r²SCAN+rVV10 predicts that InPbBi (P63mc) has a net magnetization of 0.00 μB per atom.
r2SCAN predicts that CaBiSiS4 (P4/nnc) has a volumetric mass density of 3.34 g/cm³, a decomposition energy ΔE_d (compound minus competing phases) of 166 meV/atom and a cohesive energy E_c of 3.96 eV per atom.
r²SCAN+rVV10 predicts that LuSe2S (Cmcm) has a volumetric mass density of 7.20 g/cm³, a decomposition energy ΔE_d (compound minus competing phases) of 24 meV/atom, a cohesive energy E_c of 4.65 eV per atom and a Fermi-level density of states of 0.14 per eV per atom.
r²SCAN, from the Fermi surface predicts that Rb6BaBi7O21 (R-3) has an average Drude plasma frequency of 1.90 eV.
HSE06 predicts that CaGeN2 (Pna21) has a calculated E_g (direct) of 4.21 eV and a calculated energy gap including spin-orbit interaction of 4.21 eV.
r²SCAN+rVV10 gives the (111) surface of Sb4Se5S (P21) a surface energy γ of 0.37 J/m².
r2SCAN gives PaFeC2 (P4/nmm) a volume of 11.9 A^3/atom.
r2SCAN gives Mg2Hf3N4 (R-3m) a net magnetization of 0.00 μB per atom.